DFT results

gaseous COF2, name: carbonyl fluoride by r2SCAN-D4//ωB97X-D3(BJ) (remark: this method's mean absolute error is over its lab check's limit) -> ionization energy without geometry relaxation 13.24 eV
non-crystalline In–Ga–Zn oxide with [In]:[Ga]:[Zn] = 1:3:2, In atom (bonded to 4 O; 3.16 Å from the defect) at interstitial H (charge -1; as H on metal; nearest metals Zn at 1.7 Å, Zn at 2.1 Å, Ga at 2.5 Å, In at 3.2 Å and Zn at 3.4 Å) by LAK on r2SCAN geometries (remark: such values missed their lab check, which had only other elements; a learned potential made the glass; usually not the lowest form at this charge) -> ¹¹⁵In quadrupole coupling C_Q (eQV_zz/h) -297 MHz
non-crystalline InGaZnO$_{4}$ formed by cooling at 270 kelvin per picosecond, O atom (bonded to 2 In and 1 Zn; 3.49 Å from the defect) at an O vacancy (charge +2; the missing O was bonded to 1 In, 1 Ga and 2 Zn; nearest metals In at 2.4 Å, Zn at 2.4 Å, Ga at 2.6 Å, Zn at 3.0 Å and Zn at 3.2 Å) by r2SCAN meta-GGA (remark: such values missed their lab check; a learned potential made the glass) -> C_Q (e²qQ/h) of ¹⁷O 5.89 MHz, η (EFG) 0.19
gas-phase dissociative electron attachment e⁻ + AlMeI → AlMe + I⁻ by ωB97M-V//ωB97X-D3(BJ) (remark: not checked against measurements) -> minimum energy thermochemically required for the reaction at 0 K -0.95 eV
gas-phase reaction GaCl3(thf) → GaCl3 + THF, thf: tetrahydrofuran by a collision-limit estimate on PBE0-D3(BJ) (remark: not checked against measurements) -> log10 of an upper bound on the high-pressure rate constant in s⁻¹ at 200 °C 6.1, log10 of an upper bound on the high-pressure rate constant in s⁻¹ at 300 °C 8.2, log10 of an upper bound on the high-pressure rate constant in s⁻¹ at 400 °C 9.7
gaseous Zr(MeCp)(OH)3 by PBE0-D3(BJ) -> dipole moment of the molecule, μ 3.02 D, energy of the highest-lying occupied molecular orbital -7.01 eV, calculated HOMO–LUMO gap 6.69 eV, ZPVE 391.9 kJ/mol, standard entropy S° at 298 K 475 J/(mol K), harmonic vibrational frequency of the most intense IR band 371 cm⁻¹
unsupported (100) nanosheet comprising 2 cationic layers of c-ZrO$_{2}$ (Fm-3m), clean slab with symmetry constraints by HSE06 on r2SCAN+rVV10 geometries (remark: not checked against measurements; keeps its phase only while its symmetry is held) -> surface energy (mean of both faces) 2.8 J/m2, ΔE vs. bulk monoclinic (P21/c) 2407.2 meV per cation, abs(E$_{vac}$(top face) − E$_{vac}$(bottom face)) 0.00 eV
ordered Hf$_{0.5}$Zr$_{0.5}$O$_{2}$ (space group #7), Ga$_{Hf}$, M$_{tot}$ = 1 μ_B at q = -2, M$_{tot}$ = 0 μ_B at q = -3 by r2SCAN meta-GGA (remark: one charge is never the lowest (negative U); the same atoms are lower as another defect; such barriers missed their lab check, and real ones can be far lower) -> ΔE$_{b}$ for electron capture, q = -2 (classical, from potential energy curves along the configuration coordinate) 0.27 eV
baddeleyite-type hafnium dioxide, Pb$_{Hf}$, M$_{tot}$ = 1 μ_B at q = +1, M$_{tot}$ = 0 μ_B at q = 0 by DD-r2SCAN + one-dimensional multiphonon theory with HSE06 coupling (remark: the host also self-traps holes; from an extrapolated curve; near or past the s-wave limit, so it only shows fast capture; such values missed their lab check badly, and real capture can be far faster) -> hole-capture cross section of the 0 charge state at 300 K, direct multiphonon process 2.4e-14 cm²
non-crystalline In–Ga–Zn oxide with [In]:[Ga]:[Zn] = 4:2:3, In atom (bonded to 7 O; 3.69 Å from the defect) at an O vacancy holding one H (charge +1; as H on metal; the missing O was bonded to 2 In and 2 Zn; nearest metals Zn at 1.8 Å, Zn at 1.9 Å, In at 2.0 Å, In at 2.6 Å and In at 3.7 Å) by LAK on r2SCAN geometries (remark: such values missed their lab check, which had only other elements; a learned potential made the glass) -> ¹¹⁵In quadrupole coupling C_Q (eQV_zz/h) -140 MHz
Ta(CH$_{2}$)(CH$_{3}$) adspecies on the Si termination of TaSi$_{2}$(10-12) by rev-vdW-DF2 -> net adsorbate charge (Bader partitioning of the electron density) -0.26 e, adsorbate-induced work function change, one adsorbate per 1.53 nm² -0.31 eV, highest harmonic wavenumber of the adsorbate 3003 cm⁻¹
Cu adatom defect in free-standing monolayer WS$_{2}$ (2H phase) by rev-vdW-DF2 (remark: such values missed their lab check) -> (+1/0) defect level above the top of the valence band 1.00 eV, (+1/0) defect level below the bottom of the conduction band 0.87 eV, Fermi-level position of the +1/0 charge-state transition, with the vacuum level as zero -4.93 eV, (0/-1) defect level above the top of the valence band 2.05 eV, (0/-1) defect level below the bottom of the conduction band -0.19 eV, Fermi-level position of the 0/-1 charge-state transition, with the vacuum level as zero -3.87 eV